Simulation summary

| Compound | Case | Functional | Remark | net Hf loading per cycle at T = 100 °C [atoms/nm²] | net N loading per cycle at T = 100 °C [atoms/nm²] | net Hf loading per cycle at T = 300 °C [atoms/nm²] | net N loading per cycle at T = 300 °C [atoms/nm²] | net Hf loading per cycle at T = 400 °C [atoms/nm²] | net N loading per cycle at T = 400 °C [atoms/nm²] |
|---|---|---|---|---|---|---|---|---|---|
| thermal ALD of HfN on Hf/N-terminated HfN(100) from Hf(N(CH3)2)3Cp, then H2, then NH3 | doses: 10 Pa for 2 s then 100 Pa for 10 s then 100 Pa for 10 s, with 5 s purges | a mean-field microkinetic model on rev-vdW-DF2 (worse than guessing on published processes) | this model missed its lab check; the model lacks some of a nitride's states, so a lack of growth may be false; growth from the precursor alone may be false; the model has no sink for the precursor's carbon, so any that stays limits growth; saturation is unsure, as dense layers rebuild the surface; no growth of HfN; that may be false, as this functional puts deposition too far uphill | 0.00 | 0.023 | 0.043 | 0.057 | 0.045 | 0.060 |